Simulation summary

Crystal	Symmetry	Theory	Remark	Result
SrAg2Al3	P6/mmm	PET-MAD-S 1.6 (machine-learned potential)	-	G_VRH 36.35 GPa; VRH Young's modulus 91.92 GPa; C11 103.5 GPa; C12 38.39 GPa; C13 42.80 GPa; C33 135.9 GPa
CoNi4Al5	P4/mmm	PET-OMat-S (machine-learned potential)	-	G_VRH 74.19 GPa; VRH Young's modulus 192.8 GPa; C11 208.8 GPa; C12 133.1 GPa; C13 138.9 GPa; C33 202.9 GPa
In4PAs2Sb	P-4m2	DFT (PBEsol)	-	G_VRH 24.87 GPa; VRH Young's modulus 64.70 GPa; C11 91.76 GPa; C12 28.41 GPa; C13 42.99 GPa; C33 75.55 GPa
C2BrNO	P-1	SevenNet-l3i5+D3(BJ) (machine-learned potential)	-	G_VRH 3.26 GPa; VRH Young's modulus 8.56 GPa; Voigt-Reuss-Hill Poisson ratio ν_VRH 0.313
MgYPt2Al2	P-3m1	MACE-MPA-0 (machine-learned potential)	-	G_VRH 39.40 GPa; VRH Young's modulus 103.2 GPa; C11 186.3 GPa; C12 90.68 GPa; C13 52.21 GPa; C33 103.2 GPa
Sc3PtRh2Ga3	P-62m	PET-OMAD-S (machine-learned potential)	-	G_VRH 38.35 GPa; VRH Young's modulus 104.5 GPa; C11 186.7 GPa; C12 114.5 GPa; C13 108.1 GPa; C33 133.8 GPa
GeSiO4	Cmmm	DFT (PBEsol)	-	G_VRH 166.1 GPa; VRH Young's modulus 411.5 GPa; Voigt-Reuss-Hill Poisson ratio ν_VRH 0.238; longitudinal wave velocity of the polycrystalline aggregate 9.566 km/s; transverse elastic wave velocity in the polycrystal 5.607 km/s
In2S2Se	Imm2	PET-OMAD-S (machine-learned potential)	-	G_VRH 9.71 GPa; VRH Young's modulus 25.50 GPa; Voigt-Reuss-Hill Poisson ratio ν_VRH 0.313; longitudinal wave velocity of the polycrystalline aggregate 2.772 km/s; transverse elastic wave velocity in the polycrystal 1.446 km/s; Debye temperature derived from elastic moduli 161.2 K
Y2VFeO2Se4	C2/m	SevenNet-0 (machine-learned potential)	-	G_VRH 35.36 GPa; VRH Young's modulus 94.16 GPa; highest zone-center phonon frequency of the computed cell 347.0 1/cm; Voigt-Reuss-Hill Poisson ratio ν_VRH 0.331; longitudinal wave velocity of the polycrystalline aggregate 4.824 km/s; transverse elastic wave velocity in the polycrystal 2.423 km/s
Al6As5Sb	P-4m2	DFT (PBEsol)	-	G_VRH 37.16 GPa; VRH Young's modulus 94.41 GPa; C11 125.8 GPa; C12 28.54 GPa; C13 51.64 GPa
HgInPTe	R3m	PET-MAD-S 1.6 (machine-learned potential)	-	G_VRH 21.51 GPa; VRH Young's modulus 56.77 GPa; C11 82.96 GPa; C12 35.35 GPa; C13 33.00 GPa; C33 105.3 GPa
In2Ga2SeS2Te	Cm	rVV10	-	G_VRH 15.41 GPa; VRH Young's modulus 39.39 GPa; highest zone-center phonon frequency of the computed cell 297.1 1/cm; enthalpy of mixing ΔH_mix from the Cm end members In2Ga2Se3Te and In2Ga2S3Te -0.357 meV/atom; Voigt-Reuss-Hill Poisson ratio ν_VRH 0.278
ScGaAl2N4	P3m1	MACE-MPA-0 (machine-learned potential)	-	G_VRH 67.76 GPa; VRH Young's modulus 178.7 GPa; C11 296.5 GPa; C12 112.8 GPa; C13 99.16 GPa; C33 265.1 GPa
ZnAl2Se3Te	P1	DFT (PBEsol)	-	G_VRH 23.81 GPa; VRH Young's modulus 59.64 GPa; Voigt-Reuss-Hill Poisson ratio ν_VRH 0.252; longitudinal wave velocity of the polycrystalline aggregate 3.971 km/s; transverse elastic wave velocity in the polycrystal 2.285 km/s; Debye temperature derived from elastic moduli 257.8 K
FePd3	I4/mmm	SevenNet-l3i5 (machine-learned potential)	-	G_VRH 47.37 GPa; VRH Young's modulus 130.1 GPa; C11 194.6 GPa; C12 178.9 GPa; C13 135.6 GPa; C33 245.2 GPa
Sc7GaN8	P4/mmm	PET-OMAD-S (machine-learned potential)	-	G_VRH 156.6 GPa; VRH Young's modulus 369.3 GPa; C11 401.7 GPa; C12 65.86 GPa; C13 101.1 GPa; C33 387.1 GPa
Ca2CdI6	P-31m	PET-OMat-S+D3(BJ) (machine-learned potential)	-	G_VRH 7.76 GPa; VRH Young's modulus 19.85 GPa; C11 33.19 GPa; C12 11.02 GPa; C13 7.84 GPa; C33 19.82 GPa
TiCu3	P4/mmm	PET-OMAD-S (machine-learned potential)	-	G_VRH 47.23 GPa; VRH Young's modulus 127.2 GPa; C11 178.0 GPa; C12 101.2 GPa; C13 128.1 GPa; C33 181.2 GPa
Mg4Co3PtSb4	P-43m	PET-OMat-S (machine-learned potential)	-	G_VRH 38.84 GPa; VRH Young's modulus 101.4 GPa; highest zone-center phonon frequency of the computed cell 282.5 1/cm; enthalpy of mixing ΔH_mix from the F-43m end members MgCoSb and MgPtSb -2.382 meV/atom; Voigt-Reuss-Hill Poisson ratio ν_VRH 0.305; longitudinal wave velocity of the polycrystalline aggregate 4.499 km/s
InGa2Al3P6	Pmm2	GFN1-xTB (tight binding)	-	G_VRH 34.98 GPa; VRH Young's modulus 90.10 GPa; Voigt-Reuss-Hill Poisson ratio ν_VRH 0.288; empirically predicted hardness H_V 5.281 GPa; longitudinal wave velocity of the polycrystalline aggregate 6.047 km/s; transverse elastic wave velocity in the polycrystal 3.300 km/s
Fe2Co2Ni3Pt	Fmmm	EAM (force field)	-	G_VRH 58.75 GPa; VRH Young's modulus 158.6 GPa; highest zone-center phonon frequency of the computed cell 300.1 1/cm; enthalpy of mixing ΔH_mix from the P4/mmm end members FeCoNi2 and FeCoPt2 -9.916 meV/atom; Voigt-Reuss-Hill Poisson ratio ν_VRH 0.350; longitudinal wave velocity of the polycrystalline aggregate 4.812 km/s
Sn2TeSe6	P-31m	PET-OMat-S+D3(BJ) (machine-learned potential)	-	G_VRH 16.08 GPa; VRH Young's modulus 41.55 GPa; C11 88.00 GPa; C12 28.01 GPa; C13 20.04 GPa; C33 30.85 GPa
CsBaSrO6I	R3	DFT (r2SCAN)	-	G_VRH 23.66 GPa; VRH Young's modulus 61.85 GPa; C11 88.91 GPa; C12 29.66 GPa; C13 34.24 GPa; C33 110.3 GPa
BSi2As	I-42d	MACE-MPA-0 (machine-learned potential)	-	G_VRH 43.44 GPa; VRH Young's modulus 110.1 GPa; C11 114.0 GPa; C12 55.27 GPa; C13 60.94 GPa; C33 127.8 GPa
Ru2RhNi	P2/m	SevenNet-l3i5 (machine-learned potential)	-	G_VRH 75.83 GPa; VRH Young's modulus 206.7 GPa; Voigt-Reuss-Hill Poisson ratio ν_VRH 0.363; longitudinal wave velocity of the polycrystalline aggregate 5.598 km/s; transverse elastic wave velocity in the polycrystal 2.595 km/s; Debye temperature derived from elastic moduli 366.3 K
Y6Al2CrN3	C2/m	PET-OMat-S (machine-learned potential)	not the ground state	G_VRH 39.51 GPa; VRH Young's modulus 100.6 GPa; highest zone-center phonon frequency of the computed cell 394.8 1/cm; Voigt-Reuss-Hill Poisson ratio ν_VRH 0.274; longitudinal wave velocity of the polycrystalline aggregate 5.190 km/s; transverse elastic wave velocity in the polycrystal 2.898 km/s
Ni3Cu2Pt	C2/m	SevenNet-0 (machine-learned potential)	-	G_VRH 47.90 GPa; VRH Young's modulus 132.2 GPa; highest zone-center phonon frequency of the computed cell 235.8 1/cm; enthalpy of mixing ΔH_mix from the R-3m end members NiPt and NiCu -36.47 meV/atom; Voigt-Reuss-Hill Poisson ratio ν_VRH 0.380; longitudinal wave velocity of the polycrystalline aggregate 4.642 km/s
In3BP4	Pmm2	PET-OMAD-S (machine-learned potential)	-	G_VRH 37.47 GPa; VRH Young's modulus 96.55 GPa; Voigt-Reuss-Hill Poisson ratio ν_VRH 0.288; longitudinal wave velocity of the polycrystalline aggregate 5.181 km/s; transverse elastic wave velocity in the polycrystal 2.826 km/s; Debye temperature derived from elastic moduli 339.1 K
RhNiP	F-43m	PET-OMat-S (machine-learned potential)	-	G_VRH 62.12 GPa; VRH Young's modulus 169.4 GPa; C11 307.4 GPa; C12 157.2 GPa; C44 54.71 GPa; Voigt-Reuss-Hill Poisson ratio ν_VRH 0.364
BaSrCdSb2	Cm	SevenNet-0 (machine-learned potential)	doubtful: it relaxed to a cell whose proportions differ from the given one's by over 8%	G_VRH 9.23 GPa; VRH Young's modulus 24.53 GPa; highest zone-center phonon frequency of the computed cell 122.6 1/cm; enthalpy of mixing ΔH_mix from the Cmc21 end members Ba2CdSb2 and Sr2CdSb2 2.904 meV/atom; Voigt-Reuss-Hill Poisson ratio ν_VRH 0.329; longitudinal wave velocity of the polycrystalline aggregate 2.654 km/s
La2AgSi3	P-6m2	PET-OMat-S (machine-learned potential)	-	G_VRH 37.84 GPa; VRH Young's modulus 97.40 GPa; C11 123.7 GPa; C12 64.45 GPa; C13 49.65 GPa; C33 113.8 GPa
Cd5S2Te3	Imm2	DFT (PBEsol)	-	G_VRH 15.26 GPa; VRH Young's modulus 41.31 GPa; Voigt-Reuss-Hill Poisson ratio ν_VRH 0.353; longitudinal wave velocity of the polycrystalline aggregate 3.471 km/s; transverse elastic wave velocity in the polycrystal 1.653 km/s; Debye temperature derived from elastic moduli 178.1 K